Calculated properties

r2SCAN gives Sr2Ag3AlGe4 (space group P-4m2) a ρ of 6.32 g/cc.

r2SCAN gives Ga6AlSn (space group P4/mmm) a ρ of 6.17 g/cc.

r2SCAN gives CoSc₃ (space group Pnma) a ρ of 3.95 g/cc.

r2SCAN gives LaNO₂Ti (space group Imma) a ρ of 6.32 g/cc.

r2SCAN+U gives FeNaO₆Se₂ (space group Pnma) a ρ of 4.12 g/cc.

r2SCAN predicts that AgBaIn₂Sn (space group Imm2) has a ρ of 6.91 g/cc.

r2SCAN predicts that VNi3Pt4 (space group I4/mmm) has a ρ of 15.7 g/cc.

r2SCAN+U predicts that CaInMo2O8 (space group I-4) has a ρ of 5.41 g/cc.

r2SCAN predicts that NPtTaTi₂ (space group P4/mmm) has a ρ of 11.5 g/cc.

r2SCAN+rVV10 predicts that Ca₆NP₂ (space group P2₁/c) has a ρ of 2.33 g/cc.

r2SCAN+U gives CrF₆K₃ (space group Fm-3m) (remark: elastically unstable) a ρ of 2.83 g/cc.

r2SCAN gives Hf2Fe5GaB2 (space group Pbam) a ρ of 10.2 g/cc.